Calculated properties

At the DD-PBE0 on HSE06 geometries level, the C-vacancy pair (C(Ge)–V(Ge)) in Ge (at the measured lattice, charge -2, spin 1, about Cs symmetry, nucleus: Ge with 4 Ge at 2.46 to 2.52 Å, 4.87 Å from the atom with the most spin, mean of 2 alike) (remark: the isotropic part lacks core polarization) shows an a_iso(⁷³Ge) of -11.3 MHz and a b(⁷³Ge) (hyperfine tensor with A∥ = a + 2b) of -1.49 MHz.

According to DD-PBE0 on HSE06 geometries, Ni incorporated on the Si sublattice (Ni(Si)) in zinc blende SiGe (an ordered alloy, charge -2, spin 1, about C3v symmetry, nucleus: Ge with 1 Ni at 2.33 Å and 3 Si at 2.39 to 2.41 Å, 2.33 Å from the atom with the most spin, mean of 3 alike) (remark: the isotropic part lacks core polarization) has an a_iso(⁷³Ge) of -35.8 MHz and a b(⁷³Ge) (hyperfine tensor with A∥ = a + 2b) of -2.39 MHz.

According to PBEsol on HSE06 geometries, the Al-Ga pair (Al(Ge)–Ga(Ge)) in rutile GeO2 (P42/mnm, no. 136) (charge -1, spin 1/2, about Cs symmetry, nucleus: Ge with 6 O at 1.83 to 1.95 Å, 1.95 Å from the atom with the most spin) (remark: the isotropic part lacks core polarization) has an a_iso(⁷³Ge) of 7.73 MHz and a b(⁷³Ge) (hyperfine tensor with A∥ = a + 2b) of 0.17 MHz.

According to DD-PBE0 on HSE06 geometries, the Ca-Ge pair (Ca(Al)–Ge(Al)) in corundum (Al2O3) (charge +2, spin 1, about C1 symmetry, nucleus: Ge with 6 O at 1.87 to 1.93 Å, part of the defect, 5.3 Å from the atom with the most spin) (remark: the isotropic part lacks core polarization) has an a_iso(⁷³Ge) of 0.10 MHz and a b(⁷³Ge) (hyperfine tensor with A∥ = a + 2b) of -0.02 MHz.

According to r2SCAN on HSE06 geometries, the Ge-S pair (Ge(Si)–S(Si)) in Si (charge +1, spin 1/2, about C3v symmetry, nucleus: Ge with 3 Si at 2.36 Å, part of the defect and with the most spin) (remark: the isotropic part lacks core polarization) has an a_iso(⁷³Ge) of -44.0 MHz and a b(⁷³Ge) (hyperfine tensor with A∥ = a + 2b) of -17.7 MHz.

According to r2SCAN on HSE06 geometries, the Ge-Sc pair (Ge(Al)–Sc(Al)) in AlN (charge 0, spin 1/2, about C1 symmetry, nucleus: Ge with 4 N at 1.89 to 1.97 Å, part of the defect and with the most spin) (remark: this charge is never the stable one; the isotropic part lacks core polarization) has an a_iso(⁷³Ge) of -168 MHz and a b(⁷³Ge) (hyperfine tensor with A∥ = a + 2b) of -9.84 MHz.